compound & space group & case & experiment & theory & remark & ΔH_f [eV/atom] \\
\hline
SiO2 & C2/m, no. 12 & - & SiO2 (α-tridymite): formation enthalpy -909.06 kJ/mol (298 K) & TM & doubtful: it includes the strain energy of another functional's geometry & -2.78 \\
Ti2AuAg & Pmma, no. 51 & - & - & DFT (PBEsol) & - & -0.28 \\
BaAg2GeSe2Te2 & Fmm2, no. 42 & - & - & DFT (r2SCAN) & - & -0.72 \\
WMoS2Te2 & P-3m1 & - & - & PET-MAD-S 1.6 (machine-learned potential) & doubtful: it includes the strain energy of another functional's geometry & -0.54 \\
Y3Mn4Ge4 & Immm, no. 71 & - & - & PET-OMat-S (machine-learned potential) & - & -0.51 \\
Ti3Se2Te4 & P-6m2 & - & - & DFT-LDA & doubtful: it includes the strain energy of another functional's geometry & -0.70 \\
Sr2Ni3Ag4 & Fmmm, no. 69 & - & - & DFT (PBEsol) & - & -0.06 \\
C12H12F12 & P-1 & - & - & SevenNet-l3i5 (machine-learned potential) & doubtful: it includes the strain energy of another functional's geometry & -0.87 \\
AlSi4Mo5 & P4/mmm, no. 123 & - & - & DFT (PBEsol) & - & -0.14 \\
TiPdSi & P-62m, no. 189 & - & - & hybrid DFT (HSE06) & - & -0.92 \\
LaZn3Al & I4mm & - & - & WC & - & -0.35 \\
PbVF6 & R-3m & - & - & DFT (r2SCAN) & - & -2.96 \\
Sr2HfBiO6 & P-1, no. 2 & - & - & SevenNet-0 (machine-learned potential) & - & -2.60 \\
Zn3HgS4 & Pmm2 & - & - & hybrid DFT (HSE06) & - & -0.75 \\
PtCu8 & I4/mmm, no. 139 & - & - & DFT-LDA & doubtful: it includes the strain energy of another functional's geometry & -0.04 \\
CaCu2SiSe3Te & Cm & Cm order with 44% unlike pairs & - & DFT (r2SCAN) & doubtful: it includes the strain energy of another functional's geometry & -0.71 \\
MgHg4Se2Te3 & C2/m & - & - & DFT (PBEsol) & - & -0.24 \\
RbKHgSb & P-3m1 & - & - & PET-OMAD-S (machine-learned potential) & - & -0.32 \\
Mg4La4Li3CdIn4 & P-43m, no. 215 & - & - & hybrid DFT (HSE06) & - & -0.40 \\
La2CdSi2 & C2/m, no. 12 & - & - & PET-OMAD-S (machine-learned potential) & - & -0.60 \\
Ba2ZnAg3Sn4 & P-4m2 & - & - & PET-OMat-S (machine-learned potential) & - & -0.41 \\
La2Pt4InCd3 & P-4m2, no. 115 & - & - & PET-MAD-S 1.6 (machine-learned potential) & - & -0.68 \\
C21H12OSe2 & P2/c & - & - & MACE-MPA-0+D3(BJ) (machine-learned potential) & doubtful: it relaxed to a cell whose proportions differ from the given one's by over 8% & -0.03 \\
Cu2Mn2TeO6 & C2/m, no. 12 & - & - & DFT (r2SCAN) & not the ground state & -1.21 \\